* SmAg3Se3 [R-3]: HSE06 with independent particles ε_∞ (HSE06-IPA) 7.47, α at 193 nm based on the HSE06 electronic structure 100.65 per μm
* tetragonal Zn3MgSe4 [I-42m]: HSE06 with independent particles ε_∞ (HSE06-IPA) 5.35, α at 248 nm based on the HSE06 electronic structure 41.68 per μm
* orthorhombic CuCsO [Cmcm]: HSE06 with independent particles ε_∞ (HSE06-IPA) 3.40, α at 193 nm based on the HSE06 electronic structure 47.68 per μm
* Ba2CdAsP [Cmc21], wavelength: 589: HSE06 with independent particles ε_∞ (HSE06-IPA) 8.57
* Ga2SnTe [I-42d]: HSE06 with independent particles ε_∞ (HSE06-IPA) 12.79, α at 193 nm based on the HSE06 electronic structure 155.38 per μm
* Hg3BeSe4 [I-42m]: HSE06 with independent particles ε_∞ (HSE06-IPA) 7.79, α at 193 nm based on the HSE06 electronic structure 100.46 per μm
* double perovskite MoMnBa2O6 [Fm-3m]: HSE06 with independent particles ε_∞ (HSE06-IPA) 4.84, α at 193 nm based on the HSE06 electronic structure 37.65 per μm
* Ag2InGaS4 [I-4]: HSE06 with independent particles ε_∞ (HSE06-IPA) 5.52, α at 248 nm based on the HSE06 electronic structure 33.53 per μm
* KY2CuS4 [Cmcm]: HSE06 with independent particles ε_∞ (HSE06-IPA) 5.31, α at 248 nm based on the HSE06 electronic structure 60.50 per μm
* TlY2CuS4 [Cmcm]: HSE06 with independent particles ε_∞ (HSE06-IPA) 6.28, α at 248 nm based on the HSE06 electronic structure 73.57 per μm
* monoclinic Ga2Se5 [C2/m]: HSE06 with independent particles ε_∞ (HSE06-IPA) 8.33, α at 248 nm based on the HSE06 electronic structure 82.38 per μm
* rhombohedral Cu3YTe3 [R-3]: HSE06 with independent particles ε_∞ (HSE06-IPA) 9.81, α at 193 nm based on the HSE06 electronic structure 116.00 per μm
* AgMg2GaTe4 [I-42m]: HSE06 with independent particles ε_∞ (HSE06-IPA) 6.32, α at 248 nm based on the HSE06 electronic structure 74.73 per μm
* tetragonal GaZn2CuTe4 [I-42m]: HSE06 with independent particles ε_∞ (HSE06-IPA) 7.90, α at 248 nm based on the HSE06 electronic structure 98.87 per μm
* tetragonal HgCuAgSiS4 [I-4]: HSE06 with independent particles ε_∞ (HSE06-IPA) 6.38, α at 248 nm based on the HSE06 electronic structure 49.90 per μm
* monoclinic CuYTe2 [P2/m]: HSE06 with independent particles ε_∞ (HSE06-IPA) 9.43, α at 248 nm based on the HSE06 electronic structure 92.50 per μm